DFT results

PdRbF<sub>4</sub> [C2/c] by DFT-HSE06 => theoretical energy gap 2.45 eV
Cu<sub>2</sub>IrMg<sub>4</sub> [R-3m] by DFT-r2SCAN => formation enthalpy -0.15 eV per atom
InZnIr [Pmmm] by DFT-r2SCAN => Ir 5d PDOS at E<sub>F</sub> (states/eV/Ir atom) 0.37, Zn 3d PDOS at E<sub>F</sub> (states/eV/Zn atom) 0.012, In 5s PDOS at E<sub>F</sub> (states/eV/In atom) 0.023, In 5p PDOS at E<sub>F</sub> (states/eV/In atom) 0.22
TlPuSe2 [P63/mmc] by r2SCAN+rVV10 => energy above hull (E<sub>hull</sub>) 0.0 meV atom⁻¹, cohesive energy E<sub>c</sub> 4.26 eV per atom, ρ<sub>calc</sub> 8.42 g cm⁻³, formation energy E<sub>f</sub> calculated with spin–orbit coupling (SOC) -1.335 eV per atom
Mn<sub>2</sub>CuCaBa<sub>2</sub>F<sub>14</sub> [C2/c] by r2SCAN+U => hydrostatic pressure coefficient of the energy gap -59.5 meV/GPa, theoretical derivative of the band gap with respect to ln V 3.54 eV, theoretical rate of change of the minimum vertical gap with the natural logarithm of volume 3.61 eV, logarithmic volume derivative of the magnetic moment 0.04, hydrostatic bulk modulus 59.5 GPa
In<sub>4</sub>ScY<sub>3</sub> [P4/mmm] by DFT-r2SCAN => shear modulus 25.8 GPa, Young modulus 68.1 GPa, Poisson's ratio σ 0.32, ρ<sub>calc</sub> 6.30 g cm⁻³, hydrostatic bulk modulus 63.6 GPa, A^U 4.9
defect chalcopyrite Al<sub>2</sub>ZnTe<sub>4</sub> by r2SCAN+rVV10 => shear modulus 22.6 GPa, Young modulus 56.4 GPa, Poisson's ratio σ 0.25, ρ<sub>calc</sub> 4.91 g cm⁻³, hydrostatic bulk modulus 37.3 GPa, A^U 0.80 [experiment: density 4.95 g/cm³ (defect chalcopyrite (uncertain))]
Au<sub>5</sub>AgMg<sub>6</sub> [Cmmm] by DFT-r2SCAN => average QTAIM atomic volume of Mg 5.8 Å³, average QTAIM atomic volume of Ag 25.3 Å³, average QTAIM atomic volume of Au 30.2 Å³